DFT results

We ran HSE06 on double perovskite Ba2ScTaO6 (Fm-3m) and found that its formation energy is -3.36 eV atom⁻¹.
We ran PBEsol on cubic Ba2MoWO6 (Fm-3m, cubic) (remark: doubtful) and found that its formation energy is -2.51 eV atom⁻¹.
When monoclinic CdPb5S6 (C2/m, monoclinic) is calculated with PET-OMat-S (machine-learned potential), the formation energy is -0.53 eV atom⁻¹.
We ran PBEsol on orthorhombic ScTiNi (Pnma, orthorhombic) and found that its formation energy is -0.37 eV atom⁻¹.
We ran BLYP on MgTi5Ni6 (Immm) (remark: doubtful: it includes the strain energy of another functional's geometry) and found that its formation energy is -0.37 eV atom⁻¹.
When tetragonal Ru2CuO6 (P42/mnm, tetragonal) is calculated with MACE-MPA-0 (machine-learned potential), the formation energy is -1.00 eV atom⁻¹.
When rhombohedral RhCo5Ni (R3m, rhombohedral) is calculated with PET-OMat-S (machine-learned potential), the formation energy is 0.06 eV atom⁻¹.
We ran PET-MAD-S 1.6+D3(BJ) (machine-learned potential) on monoclinic HfTiSnS6 (Cm, monoclinic) and found that its formation energy is -1.34 eV atom⁻¹.
When tetragonal Ca8AuBi5 (I-4, tetragonal) is calculated with r2SCAN+SOC, the formation energy is -0.99 eV atom⁻¹.
We ran rVV10 on monoclinic ZrPtSe4 (C2/m, monoclinic) and found that its formation energy is -0.79 eV atom⁻¹.
We ran PBEsol on monoclinic Mg2MoWN4 (C2/m, monoclinic) and found that its formation energy is -1.09 eV atom⁻¹.
We ran LDA on Pb7S3Se4 (C2/m) (remark: doubtful: it includes the strain energy of another functional's geometry) and found that its formation energy is -0.52 eV atom⁻¹.
We ran r²SCAN on CaAg2In (Fm-3m) and found that its formation energy is -0.32 eV atom⁻¹.
We ran BEEF-vdW on TaTiRu6 (Pmm2) (remark: doubtful: it includes the strain energy of another functional's geometry) and found that its formation energy is -0.17 eV atom⁻¹.
When tetragonal Fe6Co3PtNi2 (P4/mmm, tetragonal) is calculated with r²SCAN (remark: doubtful: it includes the strain energy of another functional's geometry), the formation energy is -0.11 eV atom⁻¹.
We ran HSE06 on Sn2Si5C (Pm) (remark: doubtful: it includes the strain energy of another functional's geometry) and found that its formation energy is 0.35 eV atom⁻¹.
When tetragonal Ba2CuNi3P8 (P-4m2, tetragonal) is calculated with r²SCAN, the formation energy is -0.71 eV atom⁻¹.
When cubic SrCaGa4 (F-43m, cubic) is calculated with PET-OMAD-S (machine-learned potential), the formation energy is -0.46 eV atom⁻¹.
When In2Ga2Al2N3AsP2 (P1) is calculated with PET-OMat-S (machine-learned potential), the formation energy is -0.27 eV atom⁻¹.
We ran PBEsol on Ir2NiO6 (P42/mnm) and found that its formation energy is -0.88 eV atom⁻¹.
We ran PBEsol on orthorhombic Ca2MgWN4 (Pmn21, orthorhombic) and found that its formation energy is -1.06 eV atom⁻¹.
When monoclinic GaAlCl4 (P21/c, monoclinic) is calculated with r2SCAN+rVV10, the formation energy is -1.52 eV atom⁻¹.
When orthorhombic Sn2CdPb2SeTe4 (Amm2, orthorhombic) is calculated with PET-OMAD-S (machine-learned potential), the formation energy is -0.33 eV atom⁻¹.
We ran rev-vdW-DF2 on trigonal MgY2Rh3 (P-3m1, trigonal) (remark: doubtful: it includes the strain energy of another functional's geometry) and found that its formation energy is -0.75 eV atom⁻¹.
We ran mBEEF on orthorhombic CdAs2 (Pna21, orthorhombic) (remark: doubtful: it includes the strain energy of another functional's geometry) and found that its formation energy is -0.17 eV atom⁻¹. In the lab, CdAs2 (tetragonal, I4122) shows a formation enthalpy of -17.5 kJ/mol, or -0.0605 eV/atom (298 K).
We ran r²SCAN on tetragonal TiSiO4 (I41md, tetragonal) and found that its formation energy is -3.05 eV atom⁻¹.
When hexagonal Zr3Co2Cu3 (P-62m, hexagonal) is calculated with LDA (remark: doubtful: it includes the strain energy of another functional's geometry), the formation energy is -0.22 eV atom⁻¹.
When a two-dimensional (2D) nanosheet of rhombohedral Hf3SSe2Te3 (R3, rhombohedral) (thickness 1 layer) is calculated with HSE06+D3(BJ) (remark: doubtful: it includes the strain energy of another functional's geometry), the formation energy is -1.12 eV atom⁻¹.
When orthorhombic Nb2VGe6 (C222, orthorhombic) is calculated with SG4, the formation energy is -0.46 eV atom⁻¹.
We ran r²SCAN on triclinic BeCdHg3S5 (P1, triclinic) and found that its formation energy is -0.50 eV atom⁻¹.
We ran HSE06 on cubic Sc5CuS8 (F-43m, cubic) and found that its formation energy is -1.92 eV atom⁻¹.
When monoclinic SrYLuF8 (C2, monoclinic) is calculated with HSE06, the formation energy is -4.25 eV atom⁻¹.